{"formula": "substrate-free HfO₂ film with a thickness of 8 cation layers, cut parallel to the (111) plane of the polar Pca21 crystal", "case": "polarized along c, with OH⁻ and H⁺ bound to the positive and negative surfaces respectively, each at a coverage of 1 per 45 Å²", "xc": "LDA on r2SCAN+rVV10 geometries", "remark": "not checked against measurements", "surface formation energy (mean of both faces, relative to the crystal and free H2O at 0 K) [J m⁻²]": 1.17, "relative energy ΔE taking the bulk m-phase (P21/c) and isolated H₂O at 0 K as zero [meV per cation]": 253.8, "E_rel of the parent crystal (reference: bulk monoclinic P21/c) [meV per cation]": 48.6, "formation energy per pair of surface charges from the clean film and H₂O (negative when energetically favoured) [eV]": -3.448}
{"formula": "lone Ir adatom on otherwise adsorbate-free α-MoO₃(010)", "case": "unreacted on the surface", "xc": "HSE06+D3(BJ)//r2SCAN+rVV10", "remark": "the same calculation in r2SCAN+rVV10 missed its lab check; the program warned about an electronic state", "binding energy relative to the free atom (positive = bound) [eV]": 3.88}
{"formula": "an isolated pair of neutral Ti and La atoms", "case": "lowest electronic state found, head-on collision, by centre-of-mass energy", "xc": "scalar-relativistic MP2", "remark": "not checked against measurements; less sure, as one determinant describes the pair poorly", "r_min at 1 eV [Å]": 1.852}
{"formula": "reaction chd* → cyclo[CH2CHCHCHCHCH]* + H* on Ru(0001) precovered with 1.9 (EtCp) per nm²", "case": "1.59 nm² cell, chd: 1,3-cyclohexadiene", "xc": "harmonic transition-state theory on RPBE//rev-vdW-DF2", "remark": "any barrier to entering the layer is left out; may be too fast, as any rise to the separated fragments isn't counted", "log10(reaction probability per collision from the gas) at 300 °C, site blocking by the layer ignored": -8.4}